GaN(10-10), with one NH2 on each top Ga and one H on each top N, C atom (in C5H7O2, which has no bond to the surface; bonded to O and 2 C; one of 2 alike) of reacted acetylacetone (enol) (split into C5H7O2 (with no bond to the surface) and H (on N)), coverage 1.01 per nm² / r²SCAN+rVV10 (remark: other products may be lower) / carbon–oxygen bond length 1.27 Å / minimum bond distance r<sub>min</sub>(C–C) 1.40 Å / d<sub>max</sub>(C–C) 1.51 Å / z − z(top heavy atom of the adsorbate-free surface) 1.9 Å
adsorbate-free Ru(0001), C atom (bonded to O and Co, and to 2 Ru of the surface) of intact adsorbed Co(CO)3(NO), areal coverage of 0.99 per square nanometer / r²SCAN+rVV10 (remark: partly dissociated, with a bond stretched by over 18%) / carbon–oxygen bond length 1.21 Å / carbon–cobalt bond length 1.87 Å / d<sub>min</sub>(C_ads–Ru_surf) 2.04 Å / C-Ru bond length to surface (max) 2.43 Å / z − z(top heavy atom of the adsorbate-free surface) 1.8 Å
bare Co(0001), C atom (in CO; bonded to O, and to Co of the surface) of the adsorbed product of the step CCTBA → CO* + C11H10Co2O5* (CCTBA dissociates at its Co-C bond), coverage 1.19 per nm² / r²SCAN+rVV10 (remark: the product may have lower forms) / carbon–oxygen bond length 1.16 Å / distance from adsorbate C to the bonded surface Co atom 1.76 Å / z − z(top heavy atom of the adsorbate-free surface) 1.7 Å
Ir(111)-(2×2) with 0.25 ML of O in fcc sites, C atom (in C3CoNO4; bonded to O and Co, and to Ir of the surface) of reacted Co(CO)3(NO) (split into C2CoNO3 (on Ir) and CO (on Ir and O)), areal coverage of 0.98 per square nanometer / r²SCAN+rVV10 (remark: other products may be lower) / carbon–oxygen bond length 1.17 Å / carbon–cobalt bond length 1.98 Å / distance from adsorbate C to the bonded surface Ir atom 1.96 Å / z − z(top heavy atom of the adsorbate-free surface) 0.9 Å